## ordered Mg<sub>0.4</sub>Cd<sub>0.6</sub>Te [Cm], neutral Mg monovacancy (V<sub>Mg</sub>) (site 2 of 2), 30-atom cell, from the pure elements
r2SCAN results
remark: doubtful
defect formation energy: 4.15 eV

## CaPd2In7 [I4/mmm], neutral Ca-on-Pd antisite, 30-atom cell, from the pure elements
MACE-MPA-0 (machine-learned potential) results
defect formation energy: 1.88 eV

## Ba<sub>2</sub>YAg<sub>3</sub>Bi<sub>4</sub> [P-4m2], neutral Bi antisite on the Ag site (Bi<sub>Ag</sub>) (4-fold site), 30-atom cell, from the pure elements
r²SCAN+SOC results
remark: doubtful: it includes the strain energy of another functional's geometry
defect formation energy: -0.12 eV

## Ti<sub>5</sub>TaIr<sub>2</sub> [P-4m2], neutral Ti antisite on the Ta site (Ti<sub>Ta</sub>), 32-atom cell, from the pure elements
r²SCAN+rVV10 results
remark: doubtful: it includes the strain energy of another functional's geometry
defect formation energy: -0.06 eV

## RhPtGa<sub>4</sub> [P4/mmm], neutral Pt antisite on the Rh site (Pt<sub>Rh</sub>), 48-atom cell, from the pure elements
PBEsol results
defect formation energy: -0.42 eV

## Sr<sub>6</sub>AgIn [C2/m], neutral interstitial H atom (H<sub>i</sub>), 32-atom cell, from the pure elements
MACE-MPA-0 (machine-learned potential) results
defect formation energy: -0.77 eV

## Ti2TaAl3 [Cmmm], neutral Ti vacancy, 36-atom cell, from the pure elements
MACE-MPA-0 (machine-learned potential) results
defect formation energy: 2.01 eV

## WMoSSe3 [Pmm2], neutral Mo-on-Se antisite (site 2 of 3), 48-atom cell, from the pure elements
PET-OMat-S (machine-learned potential) results
remark: doubtful: it includes the strain energy of another functional's geometry
defect formation energy: 4.58 eV

## ordered Zr<sub>0.75</sub>Ti<sub>0.25</sub>N [Cmmm], neutral interstitial H atom (H<sub>i</sub>), 32-atom cell, from the pure elements
PBEsol results
defect formation energy: 1.36 eV

## ordered Ga<sub>0.4</sub>Al<sub>0.6</sub>N [C2/m], neutral Al monovacancy (V<sub>Al</sub>) (site 2 of 2), 40-atom cell, from the pure elements
PBEsol+D3 results
remark: doubtful: it includes the strain energy of another functional's geometry
defect formation energy: 7.67 eV

## CaMg<sub>2</sub>AsSb [P3m1], neutral Sb monovacancy (V<sub>Sb</sub>), 45-atom cell, from the pure elements
optB88-vdW results
remark: doubtful: it includes the strain energy of another functional's geometry
defect formation energy: 3.10 eV

## Ag6ZnSn2 [Immm], neutral Ag vacancy (10-fold site), 27-atom cell, from the pure elements
PET-OMat-S (machine-learned potential) results
defect formation energy: 0.55 eV

## TaMoC<sub>2</sub> [P-6], neutral Mo monovacancy (V<sub>Mo</sub>) (3-fold site), 36-atom cell, from the pure elements
MACE-MPA-0 (machine-learned potential) results
defect formation energy: 2.59 eV

## ordered TiNb<sub>4</sub>Ge<sub>1.5</sub>Si<sub>1.5</sub> [P1], neutral Ti antisite on the Si site (Ti<sub>Si</sub>) (site 1 of 2), 32-atom cell, from the pure elements
PBEsol results
defect formation energy: 2.59 eV

## Ge<sub>2</sub>Si<sub>5</sub>C [P3m1], neutral Ge antisite on the Si site (Ge<sub>Si</sub>) (site 2 of 5), 32-atom cell, from the pure elements
PET-OMAD-S (machine-learned potential) results
defect formation energy: 0.10 eV

## SrPd<sub>4</sub>Si [Pmma], neutral Si monovacancy (V<sub>Si</sub>), 24-atom cell, from the pure elements
AM05 results
remark: doubtful: it includes the strain energy of another functional's geometry
defect formation energy: 3.11 eV

## Sc<sub>3</sub>InAl<sub>2</sub>N<sub>6</sub> [Cm], neutral In antisite on the Al site (In<sub>Al</sub>) (5-fold site), 36-atom cell, from the pure elements
HSE06 results
remark: doubtful: it includes the strain energy of another functional's geometry
defect formation energy: 3.02 eV

## Cs<sub>2</sub>AgPbCl<sub>6</sub> [I4/m], neutral Pb monovacancy (V<sub>Pb</sub>), 40-atom cell, from the pure elements
HSE06 results
remark: doubtful: it includes the strain energy of another functional's geometry
defect formation energy: 3.85 eV

## Sr<sub>3</sub>BiS<sub>4</sub> [I4/mmm], neutral interstitial H atom (H<sub>i</sub>), 32-atom cell, from the pure elements
WC results
remark: doubtful: it includes the strain energy of another functional's geometry
defect formation energy: 0.33 eV

## CuMn<sub>2</sub>Ge<sub>2</sub> [Pmma], neutral interstitial C atom (C<sub>i</sub>), 30-atom cell, from the pure elements
HSE06 results
remark: doubtful: it includes the strain energy of another functional's geometry
defect formation energy: 2.41 eV

## NiSiP<sub>2</sub> [P-4m2], neutral P antisite on the Ni site (P<sub>Ni</sub>), 32-atom cell, from the pure elements
r²SCAN+rVV10 results
defect formation energy: 0.98 eV

## HfNbSeTe3 [Pm], neutral Nb vacancy, 24-atom cell, from the pure elements
vdW-DF-cx results
remark: doubtful: it includes the strain energy of another functional's geometry
defect formation energy: 2.69 eV

## Nb<sub>2</sub>Ru<sub>3</sub>Ni<sub>3</sub>Al<sub>4</sub> [P1], neutral Ni antisite on the Ru site (Ni<sub>Ru</sub>) (site 2 of 3), 36-atom cell, from the pure elements
r2SCAN results
defect formation energy: 0.71 eV

## K<sub>3</sub>NiO<sub>2</sub> [P4<sub>1</sub>2<sub>1</sub>2], neutral Ni monovacancy (V<sub>Ni</sub>), 24-atom cell, from the pure elements
HSE06 results
remark: doubtful: it includes the strain energy of another functional's geometry
defect formation energy: 2.93 eV